CaBi₂(001) in Cmcm, d_slab = 6.8 Å by revPBE+D3(BJ) (remark: doubtful: it includes the strain energy of another functional's geometry) => surface energy per unit area 1.01 J/m^2
body-centered cubic vanadium(110), d_slab = 8.4 Å by r2SCAN (remark: doubtful: it includes the strain energy of another functional's geometry) => surface energy per unit area 2.62 J/m^2 [measured: V (bcc, Im-3m): mean surface energy = 2.5 J/m²]
titania-II(001) in Pbcn, d_slab = 9.9 Å by SevenNet-0 (machine-learned potential) => surface energy per unit area 0.89 J/m^2 [measured: TiO2 (rutile, P42/mnm): mean surface energy = 2.2 J/m² (anhydrous surface)]
ordered Ge₀.₅Si₀.₅O₂(100) in Pmn2₁, d_slab = 5.6 Å by rigid-ion Morse (force field) => surface energy per unit area 1.26 J/m^2
GaAl4PAs4 in R3m, (11-20) surface, 8.0 Å film by PBE => surface energy per unit area 0.69 J/m^2
Sb₂SeTe₂(010) in C2/m, d_slab = 4.2 Å by PBEsol => surface energy per unit area 0.24 J/m^2
ordered Mg₀.₅Zn₀.₅O(112̄0) in R3m, d_slab = 6.5 Å by PBEsol => surface energy per unit area 1.23 J/m^2
Sn in Fm-3m, (110) surface, 8.5 Å film by r2SCAN => surface energy per unit area 0.31 J/m^2 [measured: Sn (I41/amd): mean surface energy = 0.685 J/m² (at the melting point)]
Ti₂VC₂N(110) in I4mm, d_slab = 6.3 Å by revPBE (remark: doubtful: it includes the strain energy of another functional's geometry) => surface energy per unit area 1.18 J/m^2
CrTiHfN₃(010) in Imm2, d_slab = 6.5 Å by optB88-vdW (remark: doubtful: it includes the strain energy of another functional's geometry) => surface energy per unit area 1.56 J/m^2
antifluorite magnesium stannide(110) in Fm3̄m, d_slab = 9.5 Å by LDA (remark: doubtful: it includes the strain energy of another functional's geometry) => surface energy per unit area 0.69 J/m^2
TiVMnCo(110) in P4mm, d_slab = 8.3 Å by PBE => surface energy per unit area 2.35 J/m^2
CdCuSe₂(112̄0) in R3m, d_slab = 6.0 Å by PBE (remark: doubtful: it includes the strain energy of another functional's geometry) => surface energy per unit area 0.31 J/m^2
magnesium silicon nitride(112̄0) in P3m1, d_slab = 6.2 Å by PET-OMAD-S (machine-learned potential) => surface energy per unit area 1.06 J/m^2
rutile SnO2 in P42/mnm, (100) surface, 9.7 Å film by PBE+D3(BJ) (remark: doubtful: it includes the strain energy of another functional's geometry) => surface energy per unit area 1.46 J/m^2
Zr₂O₂STe(100) in P2₁, d_slab = 11.6 Å by PBE (remark: doubtful: it includes the strain energy of another functional's geometry) => surface energy per unit area 0.73 J/m^2